Computed values

According to AM05, Si substituting for Ga in InGaSe2 (space group P4/mmm) (12.5% Si) has a DOS near E$_F$ (about ±0.4 eV) of 0.368 states/eV per atom.
According to DFT-PBEsol, the (110) facet of NaCl-type tin selenide (6.3 Å film) has an electron work function of 4.13 eV. Measurements on SnSe (Pnma) find a work function of 3.9 eV.
According to HSE06@PBE, the (100) facet of wurtzite-derived magnesium germanium nitride (13.7 Å film) has a valence band maximum below the vacuum level of 5.76 eV.
According to DFT-PBE, monoclinic Sr$_8$H$_8$Br$_7$Cl (space group C2/m) (close pair) has a defect pairing energy (negative when pairing is favourable) of 0.001 eV.